First-principles data

rev-vdW-DF2 run on Hf(CH3)2Cp2 adsorbed on Si-terminated HfSi(210) (axes b < c < a) finished: minimum adsorbate–surface C–Hf distance = 2.76 Å, longest Hf-C bond length in the adsorbate = 2.53 Å, longest C-C bond length in the adsorbate = 1.43 Å